DFT results

DD-RSH-CAM gives Zr_Ga in CuAu-I GaAlAs2 (ordered phase of the alloy) a nearest-neighbour Zr–As distance, charge state +1 of 2.59 Å, a Zr displacement from the ideal lattice site, charge state +1 of 0.04 Å, a nearest-neighbour Zr–As distance, charge state 0 of 2.60 Å, a Zr displacement from the ideal lattice site, charge state 0 of 0.03 Å, a nearest-neighbour Zr–As distance, charge state -1 of 2.61 Å and a Zr displacement from the ideal lattice site, charge state -1 of 0.06 Å.